DFT results

reaction Mo(C6H6)2* → Mo(cyclo[CCHCHCHCHCH])(C6H6)* + H* on Mo(110) precovered with 11.4 H per nm², A = 1.75 nm² / rev-vdW-DF2 (remark: this method missed its lab check on clean surfaces' barriers; the barrier may be too high, as the path starts above the reactants' lowest state; any barrier to entering the layer is left out) / E_TS − E(gas-phase reactant) -0.92 eV
SiH(CH₃)₃* → Si(CH₃)₃* + H* on Ir(111) already carrying 11.6 × 10¹⁴ F adatoms/cm², A = 1.03 nm² / r2SCAN+rVV10//rev-vdW-DF2 (remark: the same calculation in rev-vdW-DF2 missed its lab check on clean surfaces' barriers; any barrier to entering the layer is left out; the top lies below the separated reactants or products) / E_TS − E(gas-phase reactant) -2.78 eV
the reaction Si(CH3)3(N(C(CH3)(NCH3))(CH3))* → Si(CH3)2(N(C(CH3)(NCH3))(CH3))* + CH3* on Ru(0001) / RPBE//rev-vdW-DF2 / E_TS − E(gas-phase reactant) 1.43 eV